First-principles data

Calculations on the addition MoO2F2(g) + HCHO(g) → Mo(HCOO)(OH)F2(g) with ωB97M-V//ωB97X-D3(BJ) (remark: not checked against measurements) yield a molar reaction enthalpy ΔrH at T = 298 K of -45.9 kJ mol⁻¹, a reaction Gibbs energy ΔrG at 100 °C and 1 bar of 4.6 kJ mol⁻¹, a reaction Gibbs energy ΔrG at 200 °C and 1 bar of 18.3 kJ mol⁻¹, a reaction Gibbs energy ΔrG at 300 °C and 1 bar of 31.7 kJ mol⁻¹ and a reaction Gibbs energy ΔrG at 400 °C and 1 bar of 45.0 kJ mol⁻¹.

With r²SCAN-D4//ωB97X-D3(BJ), we obtain for AlH(CH3)2 + SiCl2 → Al(SiHCl2)(CH3)2 (insertion, gas phase) a molar reaction enthalpy ΔrH at T = 298 K of -157.4 kJ mol⁻¹.

With PBE0-D3(BJ), we obtain for the gas-phase reaction BH2(SiMe3) → BH + SiHMe3 (remark: not checked against measurements) a ΔH(298 K) of reaction of 340.4 kJ mol⁻¹ and an entropy of reaction at 298 K and 1 bar of 119 J/(mol K).

With ωB97M-V//PBE0-D3(BJ), we obtain for the gas-phase reaction WO2Cl2 + NH3 → WO2Cl(NH2) + HCl (remark: not checked against measurements) a ΔH(298 K) of reaction of 27.2 kJ mol⁻¹, a free energy change ΔG for the reaction at 298 K, 1 bar of 27 kJ mol⁻¹, a free energy change ΔG for the reaction at 500 K, 1 bar of 27 kJ mol⁻¹ and a free energy change ΔG for the reaction at 700 K, 1 bar of 25 kJ mol⁻¹.

Calculations on the gas-phase reaction TeHEt → Te + C2H6 with PBE0-D3(BJ) (remark: not checked against measurements; spin-orbit coupling is treated only roughly) yield a ΔH(298 K) of reaction of 75.0 kJ mol⁻¹ and an entropy of reaction at 298 K and 1 bar of 95 J/(mol K).

With optB88-vdW//PBE0-D3(BJ), we obtain for the gas-phase reaction cyclo[C(CH3)(SiI3)CHCHCHCH] → MeCp + SiI3 (remark: not checked against measurements) an enthalpy change for the reaction at 298 K of 230.2 kJ mol⁻¹.

Calculations on the gas-phase oxidative addition Ru(cymene) + H2O → RuH(cymene)(OH) (cymene: p-cymene) with PBE0-D3(BJ)//ωB97X-D3(BJ) (ωB97X-V for some structures) (remark: the same calculation in ωB97M-V missed its lab check on transition metals' reaction enthalpies) yield a molar reaction enthalpy ΔrH at T = 298 K of -158.5 kJ mol⁻¹.

With PBE0-D3(BJ)//ωB97X-D3(BJ), we obtain for the gas-phase abstraction pathway from RhCl3 + H to RhCl2 + HCl (remark: the same calculation in ωB97M-V missed its lab check on transition metals' reaction enthalpies; a ground state's spin is unsure) a molar reaction enthalpy ΔrH at T = 298 K of -229.3 kJ mol⁻¹.

Calculations on the gas-phase reaction HN(CH3)2 + SiH(NH2)3 → H2 + Si(NH2)3(N(CH3)2) (second reactant: a molecular model of a hydride on nitride; surface modeled: silicon nitride) with r²SCAN-D4//ωB97X-D3(BJ) (remark: not checked against measurements) yield a molar reaction enthalpy ΔrH at T = 298 K of -64.4 kJ mol⁻¹.

With CCSD(T)//PBE0-D3(BJ), we obtain for the gas-phase reaction WHCl3 → WCl2 + HCl (remark: not checked against measurements; a ground state's spin is unsure) a ΔH(298 K) of reaction of 268.6 kJ mol⁻¹.

With PBE0-D3(BJ)//ωB97X-D3(BJ), we obtain for gas-phase ligand exchange between Al(CH3)2Cl and Zn(C2H5)2 to form Al(C2H5)(CH3)Cl and Zn(C2H5)(CH3) (remark: not checked against measurements) a molar reaction enthalpy ΔrH at T = 298 K of -3.5 kJ mol⁻¹.

Calculations on the gas-phase reaction WOF → WO + F with ωB97M-V//PBE0-D3(BJ) (remark: spin-orbit coupling is treated only roughly; a ground state's spin is unsure) yield an enthalpy change for the reaction at 298 K of 563.6 kJ mol⁻¹.

Calculations on the gas-phase reaction RhCl(CO)2 + NH3 → Rh(NH2)(CO)2 + HCl with ωB97M(2)//PBE0-D3(BJ) (remark: not checked against measurements) yield a ΔH(298 K) of reaction of 80.3 kJ mol⁻¹.

Calculations on the gas-phase reaction Rh(thd)(cod) + NH3 → Rh(NH2)(cod) + Hthd (cod: 1,5-cyclooctadiene, thd: 2,2,6,6-tetramethyl-3,5-heptanedionato) with ωB97M(2)//PBE0-D3(BJ) (remark: not checked against measurements) yield a ΔH(298 K) of reaction of 190.0 kJ mol⁻¹.

With r²SCAN-D4//ωB97X-D3(BJ), we obtain for the protonolysis reaction InF3(g) + HCl(g) → InClF2(g) + HF(g) a molar reaction enthalpy ΔrH at T = 298 K of -56.7 kJ mol⁻¹.

With ωB97M(2)//PBE0-D3(BJ), we obtain for the gas-phase reaction AlH2Cl → AlCl + H2 (remark: not checked against measurements) an enthalpy change for the reaction at 298 K of 63.4 kJ mol⁻¹.